Calculated properties

[r²SCAN] hexagonal Al3Ag (P-6m2), (11-20) face, 4.3 Å film: surface energy σ = 1.0 J/m2
[GGA-PBE] rhombohedral ordered Cd0.5Zn0.5S (R3m), (11-20) face, 11.8 Å film (remark: doubtful: it includes the strain energy of another functional's geometry): surface energy σ = 0.3 J/m2
[r2SCAN+rVV10] B1 BiY, (001) face, 15.8 Å film (remark: doubtful: it includes the strain energy of another functional's geometry): surface energy σ = 0.7 J/m2
[PET-OMAD-S (machine-learned potential)] tetragonal TlCu2Se2 (I4/mmm), (101) face, 3.7 Å film: surface energy σ = 0.4 J/m2
[RPBE] delafossite PdCoO2 (R-3m), (11-20) surface, 8.6 Å film (remark: doubtful: it includes the strain energy of another functional's geometry): surface energy σ = 1.3 J/m2
[r²SCAN] rhombohedral Ti2CN (R-3m), (11-20) face, 7.5 Å film: surface energy σ = 3.4 J/m2
[PET-OMAD-S (machine-learned potential)] Pb4SnSeTe4 (R3m), (11-20) surface, 6.8 Å film: surface energy σ = 0.5 J/m2
[PBEsol+D3(BJ)] hcp Cd, (0001) face, 10.6 Å film (remark: doubtful: it includes the strain energy of another functional's geometry): surface energy σ = 0.7 J/m2; vs experiment: Cd (phase not stated): mean surface energy 0.67 J/m² (573 K)